Calculated properties

Within DFT-HSE06, the (101) facet of tetragonal MgZr2Au3 (P4/mmm) (11.9-Å-thick slab) (remark: doubtful: it includes the strain energy of another functional's geometry) is found to have a surface energy of 1.6 J/m². The (11-20) facet of trigonal PtB (P-3m1) (7.7-Å-thick slab) was studied in DFT-r2SCAN, where its surface energy equals 1.9 J/m².